compound & space group & case & theory & remark & result \\
\hline
cubic niobium-three-tin & - & Sb_{Sn}, on 1 of 8 sublattice sites & DFT (r2SCAN) & - & density of states within about 0.4 eV of the Fermi energy 1.065 states/eV per atom \\
monoclinic Y2Sc4AlIn3N10 & No. 5 & - & DFT (LDA) & doubtful: it includes the strain energy of another functional's geometry & formation energy per atom -1.66 eV/atom \\
Mo2CSi & P-6m2 & Nb substituting for Mo, 1 in 18 & DFT (r2SCAN) & - & lattice parameter a 2.982 Å; unit cell dimension c 6.524 Å; ⟨dNN⟩ (dopant site, 3-fold coordination) 2.237 Å; per-atom volume change ΔV/V0 0.639 % \\
orthorhombic Ti3InO & No. 63 & V_{In}[0], 30 atoms per supercell, pure elements as reference & DFT (PBEsol) & - & formation enthalpy 2.50 eV \\
Pb6STe5 & P-3m1 & (10-10) surface, 11.7 Å film & PET-OMat-S (machine-learned potential) & - & γ_surf 0.30 J/m^2 \\
monoclinic Cs4Pb3GeSb4 & No. 8 & - & PET-MAD-S 1.6+D3(BJ) (machine-learned potential) & - & mean atomic volume 41.0 Å³/atom \\
trigonal SrMg5P4(11-20) surface & No. 164 & film 6.3 angstroms in thickness & HISS & - & electron affinity (EA) 3.11 eV \\
tetragonal Ru4Co4Au & No. 139 & - & MACE-MPA-0 (machine-learned potential) & - & mean atomic volume 13.2 Å³/atom \\
Nb2C & Pnma & (010) surface, 7.7 Å film & r²SCAN+SOC & doubtful: it includes the strain energy of another functional's geometry & γ_surf 3.21 J/m^2 \\
tetragonal SrRu2Ge2 & No. 139 & - & HSEsol & - & theoretical Eg 0.00 eV \\
tetragonal CuAu5Sn4(110) surface & No. 79 & film 17.8 angstroms in thickness & DFT (r2SCAN) & - & γ_surf 0.53 J/m^2 \\
tetragonal TaNbIn & No. 107 & - & DFT (PBEsol) & - & density of states within about 0.4 eV of the Fermi energy 0.816 states/eV per atom \\
hexagonal Pd3Ni3Ge2Si & No. 189 & - & SevenNet-0 (machine-learned potential) & doubtful: it relaxed to a cell whose proportions differ from the given one's by over 8%; without LO-TO splitting & highest-frequency Γ mode without LO–TO splitting 287 1/cm \\
tetragonal YScAs & No. 129 & - & DFT (PBEsol) & - & density of states within about 0.2 eV of the Fermi energy 0.768 states/eV per atom; shear modulus (VRH average) 59.18 GPa; Hill-averaged Young's modulus 144.5 GPa; elastic modulus C11 148.5 GPa; elastic modulus C12 61.98 GPa; elastic modulus C13 42.84 GPa \\
rhombohedral Ti2InS(11-20) surface & No. 160 & film 10.0 angstroms in thickness & hybrid DFT (HSE06) & - & theoretical Eg 0.00 eV \\
orthorhombic CsK2Au2(100) surface & No. 36 & film 7.7 angstroms in thickness & r²SCAN+SOC & doubtful: it includes the strain energy of another functional's geometry & γ_surf 0.18 J/m^2 \\